Task: estimate the r2SCAN ΔSCF on r2SCAN+rVV10 geometries result for an F atom (bonded to C; F-C 1.37 Å; one of 3 alike) of intact adsorbed hexafluoroacetylacetone (enol) on fluorinated monoclinic HfO2(001) with 7.6 × 10¹⁴ bridging F atoms/cm² (adsorbed at an areal density of 0.95/nm²) (remark: its lab check passed, but had no case like this; one of several forms of this termination; the surface is metastable, as it has a lower form; at best metastable, as a reacted form is lower).
Answer: BE(F 1s) relative to E_vac of the surface prior to adsorption (single-line experimental calibration) 693.00 eV